Simulation summary

crystal	space group	case	method	result
WNb5Al2	P-4m2	on the lattice of WMo5Al2	r2SCAN+D3(BJ)	average DOS within approximately ±0.2 eV of the Fermi level 1.117 states/eV per atom
Mn3Ir4	I4/mmm	-	SOGGA	average DOS within approximately ±0.2 eV of the Fermi level 1.124 states/eV per atom; near-E_F spin polarization 3.07 %; maximum local spin moment 0.714 μ_B